DFT results

We ran r²SCAN on HgZnSi₂P₄ [I4̄] and found that its lattice thermal conductivity in its best direction at 300 K by the Boltzmann equation in r2SCAN is 8.84 W/(m K).

When ZrVF6 [Fm-3m] is calculated with r2SCAN with the gap of HSE06, with independent particles, the film's extinction coefficient k at 365 nm is 0.91 and the film's refractive index n at 365 nm is 2.08.

We ran Boltzmann equation in r2SCAN on Sc₂GeTe₄ [C2/m] (temperature: 300) and found that its mean lattice thermal conductivity in r2SCAN at 300 K is 0.96 W/(m K), its lattice thermal conductivity in its worst direction at 300 K by the Boltzmann equation in r2SCAN is 0.68 W/(m K), its ratio of the best direction's lattice thermal conductivity to the worst's at 300 K by the Boltzmann equation in r2SCAN is 1.87, its mean width of the phonons, as a share of their frequency, at 300 K by the Boltzmann equation in r2SCAN is 7.32 % and its share of the lattice thermal conductivity that is tunnelling between modes at 300 K by the Boltzmann equation in r2SCAN is 21.37 %.

We ran r2SCANh on Ba3Ti2O7 [I4/mmm] and found that its net moment is 0.00 μB per atom.

When La₅Si₃O₁₃ [P6₃/m] is calculated with r2SCAN0, the calculated band gap is 1.59 eV.

When CaFe2O4-type strontium yttrium oxide is calculated with r²SCAN, the lattice thermal conductivity along a at 600 K by the Boltzmann equation in r2SCAN is 1.78 W/(m K), the lattice thermal conductivity along b at 600 K by the Boltzmann equation in r2SCAN is 3.55 W/(m K), the lattice thermal conductivity along c at 600 K by the Boltzmann equation in r2SCAN is 1.68 W/(m K), the free path beyond which half of the heat is carried at 600 K by the Boltzmann equation in r2SCAN is 9.1 nm, the mean lattice thermal conductivity with one isotope of each element at 600 K by the Boltzmann equation in r2SCAN is 2.34 W/(m K) and the share of the heat-carrying phonons' scattering that is by four-phonon collisions at 600 K by the Boltzmann equation in r2SCAN is 17.2 %.

When Bi₃(TeO₆)(BO₃) [P6₃] is calculated with r²SCAN, the net moment is 0.00 μB per atom.

When NaZn₂InTe₄ [I4̄2m] is calculated with HSEsol, the energy of formation is -0.59 eV per atom.

When Fe₃Co₄Ge₂ [P3̄m1] is calculated with phonons alone in PBEsol, with the spins held in order, at 300 K, the phonon-limited mean free path of electrons at 300 K is 15.2 nm and the phonon-limited resistivity at 300 K is 9.00 μΩ cm.

We ran r²SCAN on CsCl-type strontium sulfide and found that its net moment is 0.00 μB per atom.

When Ag₂BeSnSe₄ [I4̄] is calculated with r2SCAN+rVV10, the energy of formation is -0.43 eV per atom.

We ran HSE on Ga2Te5 [I4/m] (temperature: 300) and found that its lattice thermal conductivity in its best direction at 300 K by the Boltzmann equation in HSE06 is 3.20 W/(m K), its mean lattice thermal conductivity with one isotope of each element at 300 K by the Boltzmann equation in HSE06 is 2.24 W/(m K), its share of the heat-carrying phonons' scattering that is by four-phonon collisions at 300 K by the Boltzmann equation in HSE06 is 9.5 %, its free path beyond which half of the heat is carried at 300 K by the Boltzmann equation in HSE06 is 35.1 nm, its lattice thermal conductivity along a at 300 K by the Boltzmann equation in HSE06 is 1.72 W/(m K) and its lattice thermal conductivity along b at 300 K by the Boltzmann equation in HSE06 is 1.72 W/(m K).

We ran r2SCANh on MgHgCd₂S₄ [I4̄2m] and found that its calculated least direct gap is 2.20 eV, its calculated band gap with spin-orbit coupling is 2.19 eV, its density is 4.86 g/cm³ and its energy above competing phases is 18 meV/atom.

When La₄GeTe₃ [Cmmm] (wavelength: 633, thickness: 10) is calculated with GGA-PBEsol, the least plasma energy over polarisations is 3.24 eV, the ratio of the second-greatest to the greatest of the three principal plasma energies is 0.98, the reflectance at 633 nm is 31 %, the plasmonic quality −ε1/ε2 at 633 nm is 0.00, the lightness L* is 62 and the redness a* is -1.

When a Bi₁₀Te₃(101̄4) slab [R3̄m] is calculated with r2SCAN+D4, the work function is 4.08 eV.

When Zr₂NiAl₃ [R3̄m] is calculated with r²SCAN, the density is 5.37 g/cm³, the energy above competing phases is 8 meV/atom, the cohesive energy is 5.10 eV/atom and the states at Fermi level is 0.27 per eV per atom.